Simulation summary

With r2SCAN+rVV10, we obtain for a free-standing (010) film of 6 cation layers cut from polar orthorhombic (Pca21) ZrO2 (polar axis c, with 3 H2O taken up on each face per 27 Å² cell) (remark: not checked against measurements; some molecules are loosely bound and turn easily; sensitive to the arrangement of H) a magnitude of the vacuum-level step across the film of 0.01 eV and a change in ionization potential relative to the bare film (from the bulk VBM, averaged over both surfaces) of -1.29 eV.
With PBEsol on r2SCAN+rVV10 geometries, we obtain for a free-standing (-101) film of 8 cation layers cut from monoclinic (P21/c) Hf0.5Zr0.5O2 (Hf and Zr in alternate planes, with 2 H2O taken up on each face per 35 Å² cell) (remark: not checked against measurements; sensitive to the arrangement of H) a magnitude of the vacuum-level step across the film of 0.00 eV.